LuYO4 (space group Cm) | PET-OMat-S+D3(BJ) (machine-learned potential) | mean atomic volume 12 Å^3/atom
MgO₃Zn₂ (space group Cmc2₁, #36) | r²SCAN+D3(BJ) | average electronic part of the relative permittivity 3.630 | orientationally averaged refractive index in the long-wavelength limit 1.905
Ti2PdNi3Al2 (space group P-4m2), +3% shear strain between [001] and [100] | HSE | computed band gap 0.0 eV
AuH₅K₂ (space group I4mm, #107) | PBEsol+SOC | conduction-band effective mass 0.76 m_0